Computed values

Formula & Symmetry & Method & Remark & Result \\
\hline
MgCdSe2 & Cm & r2SCAN+rVV10 and r2SCAN & signs depend on the cell's orientation & piezoelectric modulus e11 -0.15 C/m²; piezoelectric modulus e12 0.19 C/m²; piezoelectric modulus e13 -0.01 C/m²; piezoelectric modulus e15 -0.26 C/m²; piezoelectric modulus e24 0.07 C/m²; piezoelectric modulus e26 0.15 C/m² \\
AsCu2O7P & Cm, No. 8 & r2SCAN and HSE06 & signs depend on the cell's orientation & piezoelectric modulus e11 -0.16 C/m²; piezoelectric modulus e12 -0.15 C/m²; piezoelectric modulus e13 -0.02 C/m²; piezoelectric modulus e15 -0.04 C/m²; piezoelectric modulus e24 -0.06 C/m²; piezoelectric modulus e26 -0.15 C/m² \\
Al2BeN4Si & I-42m, No. 121 & r²SCAN & signs depend on the cell's orientation & piezoelectric modulus e14 -0.21 C/m²; piezoelectric modulus e36 -0.17 C/m² \\
Dy3FeGaS7 & P6_3, No. 173 & r2SCAN and HSE06 & signs depend on the cell's orientation & piezoelectric modulus e14 0.00 C/m²; piezoelectric modulus e15 -0.15 C/m²; piezoelectric modulus e31 0.00 C/m²; piezoelectric modulus e33 1.00 C/m² \\
Ba2Ga2SiO7 & P21 & r²SCAN & signs depend on the cell's orientation & piezoelectric modulus e14 -0.01 C/m²; piezoelectric modulus e16 0.02 C/m²; piezoelectric modulus e21 0.01 C/m²; piezoelectric modulus e22 0.02 C/m²; piezoelectric modulus e23 0.01 C/m²; piezoelectric modulus e25 0.14 C/m² \\
Cu2HgS4Si & I-42m, No. 121 & r²SCAN & signs depend on the cell's orientation & piezoelectric modulus e14 -0.59 C/m²; piezoelectric modulus e36 -0.05 C/m² \\
AsRuV & F-43m, No. 216 & r²SCAN & signs depend on the cell's orientation & piezoelectric modulus e14 -1.58 C/m² \\
CaGaO(BO3) & Ccc2 & r²SCAN & signs depend on the cell's orientation & piezoelectric modulus e15 0.07 C/m²; piezoelectric modulus e24 0.11 C/m²; piezoelectric modulus e31 0.30 C/m²; piezoelectric modulus e32 0.47 C/m²; piezoelectric modulus e33 0.01 C/m² \\
Ca2O9Rb2Si3 & Pc, No. 7 & r²SCAN & signs depend on the cell's orientation & piezoelectric modulus e31 0.14 C/m²; piezoelectric modulus e32 -0.11 C/m²; piezoelectric modulus e33 0.02 C/m²; piezoelectric modulus e35 -0.09 C/m² \\
GaS & R3m, No. 160 & r2SCAN+rVV10 and r2SCAN & signs depend on the cell's orientation & piezoelectric modulus e15 0.03 C/m²; piezoelectric modulus e22 -0.15 C/m²; piezoelectric modulus e31 0.01 C/m²; piezoelectric modulus e33 0.02 C/m² \\
Ag2In2S5Zn & Cm, No. 8 & r²SCAN & signs depend on the cell's orientation & piezoelectric modulus e11 0.21 C/m²; piezoelectric modulus e12 -0.02 C/m²; piezoelectric modulus e13 -0.12 C/m²; piezoelectric modulus e15 -0.24 C/m²; piezoelectric modulus e24 0.22 C/m²; piezoelectric modulus e26 -0.04 C/m² \\
Sr6Y2Al4O15 & C2 & r²SCAN & signs depend on the cell's orientation & piezoelectric modulus e34 0.08 C/m²; piezoelectric modulus e36 0.10 C/m² \\
MgO5Ti2 & Cmc2_1, No. 36 & r²SCAN & signs depend on the cell's orientation & piezoelectric modulus e15 -0.21 C/m²; piezoelectric modulus e24 -0.39 C/m²; piezoelectric modulus e31 -1.05 C/m²; piezoelectric modulus e32 0.86 C/m²; piezoelectric modulus e33 -1.02 C/m² \\
Ba2Ge2OS6Zn & P-42_1m, No. 113 & r²SCAN & signs depend on the cell's orientation & piezoelectric modulus e14 -0.16 C/m²; piezoelectric modulus e36 -0.08 C/m² \\
O8Si2V3 & Pc, No. 7 & r2SCAN+U and HSE06 & signs depend on the cell's orientation & piezoelectric modulus e11 -1.16 C/m²; piezoelectric modulus e12 0.46 C/m²; piezoelectric modulus e13 0.45 C/m²; piezoelectric modulus e15 -0.63 C/m²; piezoelectric modulus e24 -0.22 C/m²; piezoelectric modulus e26 -0.17 C/m² \\
MgO3Pd & R3c, No. 161 & r²SCAN & signs depend on the cell's orientation & piezoelectric modulus e15 -0.21 C/m²; piezoelectric modulus e22 -0.28 C/m²; piezoelectric modulus e31 -0.31 C/m²; piezoelectric modulus e33 0.39 C/m² \\